Calculated properties

Formula & System & Method & Remark & Result \\
\hline
OH-terminated bixbyite In2O3(111) with a bridging OH density of 3.4 nm⁻² & C atom (in C5HF6O2; bonded to 3 F and C; C-F 1.32 to 1.35 Å, C-C 1.55 Å) of reacted hexafluoroacetylacetone (enol) (split into C5HF6O2 (on In) and H (on O)), at a coverage of 0.56/nm² & HSE06 ΔSCF on r2SCAN+rVV10 geometries & not checked against measurements; other products may be lower; less sure, as electrons probably drifted into a level that the hole pulls down & core-level C 1s binding-energy shift (relative to C bonded to 3 F and C in gaseous Hhfac, 1.34, 1.34, 1.34 and 1.52 Å from its heavy neighbours) -2.30 eV \\
amorphous Ta2O5 with 4.7 OH per nm² & C atom (in C8H19N2Ta; bonded to 2 H, N and C; C-N 1.46 Å, C-C 1.52 Å) of the adsorbed product of the step O-H* + O-Ta(NtBu)(NEt2)2* → (O)2Ta(NtBu)(NEt2)* + HNEt2 (earlier: Ta(NtBu)(NEt2)3 binds at O-H and loses NEt2 as HNEt2), coverage 0.79 per nm² & PBEsol ΔSCF on r2SCAN+rVV10 geometries & not checked against measurements; one small patch, and a learned potential made the glass; the surface is metastable, as it has a lower form; the product may have lower forms & core-level C 1s binding-energy shift (relative to C bonded to 2 H, N and C in gaseous Ta(NtBu)(NEt2)3, a mean over 6 such atoms) -0.81 eV \\
amorphous SiO2 bearing 4.1 OH groups per square nanometer & C atom (in a molecule with no bond to the surface; bonded to 2 H, N and C) of intact adsorbed HNEtMe, at a coverage of 0.69/nm² & r2SCAN ΔSCF on r2SCAN+rVV10 geometries & not checked against measurements; one small patch, and a learned potential made the glass; the surface is metastable, as it has a lower form; at best metastable, as a reacted form is lower & core-level C 1s binding-energy shift (relative to C bonded to 2 H, N and C in gaseous HNEtMe) 0.13 eV; initial-state part of the C 1s shift (relative to C bonded to 2 H, N and C in gaseous HNEtMe) 0.95 eV; final-state (screening) part of the C 1s shift (relative to C bonded to 2 H, N and C in gaseous HNEtMe) -0.82 eV \\
(2×2)-O/Ru(0001) (0.25 ML, hcp hollow) & C atom (bonded to 2 H and 2 F) of intact adsorbed CH2F2, at a coverage of 0.99/nm² & r2SCAN ΔSCF on r2SCAN+rVV10 geometries & not checked against measurements & core-level C 1s binding-energy shift (relative to C bonded to 2 H and 2 F in gaseous CH2F2, after adding the adsorbate-free surface's work function) -1.85 eV; initial-state part of the C 1s shift (relative to C bonded to 2 H and 2 F in gaseous CH2F2, after adding the adsorbate-free surface's work function) 0.71 eV; final-state (screening) part of the C 1s shift (relative to C bonded to 2 H and 2 F in gaseous CH2F2, after adding the adsorbate-free surface's work function) -2.56 eV \\
hydroxylated m-HfO2(-111) surface with terminal OH, bridging OH and H2O coverages of 2.3, 2.3 and 2.3 nm⁻² & C atom (bonded to H and 2 C) of intact adsorbed acetylacetone (enol), at a coverage of 0.76/nm² & PBEsol ΔSCF on r2SCAN+rVV10 geometries & not checked against measurements; at best metastable, as a reacted form is lower & core-level C 1s binding-energy shift (relative to C bonded to H and 2 C in gaseous Hacac) 0.14 eV \\
Si(100)-(2×1) with the dangling bond of every dimer atom saturated by one F & C atom (in CO2; bonded to 2 O, and to Si of the surface) of reacted CO2 (inserted into a surface Si-Si bond), at a coverage of 0.85/nm² & PBEsol ΔSCF on r2SCAN+rVV10 geometries & not checked against measurements; other products may be lower; less sure, as electrons probably drifted into a level that the hole pulls down & core-level C 1s binding-energy shift (relative to C bonded to 2 O in gaseous CO2) -3.86 eV \\
SiO2 on the polar faces of 4H-SiC (model 4) & C atom (bonded to 1 C at 1.64 Å and 3 Si at 1.90 to 1.92 Å; 3.2 Å from the defect's centre; 1.3 Å into the 4H-SiC from the interface at the Si face (0001) of 4H-SiC) at a regular C-C bond with added 2 H (charge +2; 0.1 Å into the 4H-SiC from the interface at the Si face (0001) of 4H-SiC) in a stack & r2SCAN ΔSCF on HSE06 geometries & atoms' shifts narrowly missed their lab check; one small model of the interface; a bond of the stack has broken; the named bond stays whole, and another breaks & core-level C 1s binding-energy shift (relative to the mean line inside the 4H-SiC without the defect) 1.41 eV \\
amorphous InGaZnO4 bearing 6.9 OH groups per square nanometer & C atom (in C8H20N2OTa; bonded to N and 3 C) of the adsorbed product of the step O-Ta(NtBu)(NEt2)2* + H2O → O-Ta(NtBu)(NEt2)(OH)* + HNEt2 (earlier: Ta(NtBu)(NEt2)3 binds at O-H and loses NEt2 as HNEt2), at a coverage of 0.86/nm² & HSE06 ΔSCF on r2SCAN+rVV10 geometries & not checked against measurements; one small patch, and a learned potential made the glass; the surface is metastable, as it has a lower form; the product may have lower forms & core-level C 1s binding-energy shift (relative to C bonded to N and 3 C in gaseous Ta(NtBu)(NEt2)3) -0.77 eV \\